r2SCAN+U gives F2 Ge1 O4 V2 (Pnma) an axial strain εa (%) at a volume strain of 1% of 0.20, a percentage b-axis strain at 1% volumetric strain of 0.39 and a percent change in lattice parameter c per 1% change in volume of 0.40.
DFT (r2SCAN) predicts that Gd1 Pt2 Si2 (P4/nmm) has an axial strain εa (%) at a volume strain of 1% of 0.39 and a percent change in lattice parameter c per 1% change in volume of 0.22.
r2SCAN+rVV10 gives Ag2InAlTe4 (I-4) an axial strain εa (%) at a volume strain of 1% of 0.33 and a percent change in lattice parameter c per 1% change in volume of 0.34.
DFT (r2SCAN) predicts that Ba3 Ir1 La1 O6 (R3̄c) has an axial strain εa (%) at a volume strain of 1% of 0.39 and a percent change in lattice parameter c per 1% change in volume of 0.23.